Calculated properties

r2SCAN meta-GGA predicts that Ba3P3N7 (P2/c) has a r2SCAN gap without the coupling of 3.12 eV.